DFT results

| crystal | symmetry | case | functional | remark | shortest Pd···Pd pair distance d<sub>min</sub> [Å] |
|---|---|---|---|---|---|
| Hf<sub>7</sub>PdN<sub>8</sub> | P1 | mid pair | PBEsol | doubtful: a label or description may not fit the structure that was computed | 2.696 |
| In7PdSb8 | Cm | close pair | r2SCAN | - | 4.723 |
| Ag<sub>9</sub>PdCu<sub>6</sub> | Pm | near configuration | r2SCAN | - | 2.810 |